Calculated properties

Ni$_{5}$CoS$_{8}$ [#216], substitutional Se on the S site (next to 4 Ni), 6.25% Se; r²SCAN; cell length a: 9.392 Å; mean dopant–neighbour distance over the 4 closest atoms: 2.334 Å; ΔV/V (per-atom volumes): 1.090 %
ZnIrY [#157], substitutional Cu on the Zn site, 1 in 9; r²SCAN; cell length a: 7.039 Å; c: 3.943 Å; mean dopant–neighbour distance over the 12 closest atoms: 2.960 Å; ΔV/V (per-atom volumes): -0.443 %
Te$_{2}$Se [#160]; r²SCAN+D3(BJ); cell length a: 4.065 Å; c: 19.41 Å; ρ$_{calc}$: 5.993 g cm⁻³; mean NN distance: 2.895 Å; mean interlayer spacing ⟨d⟩: 6.470 Å
ZnBa$_{3}$N$_{2}$O [#123]; r²SCAN; cell length a: 4.107 Å; c: 9.166 Å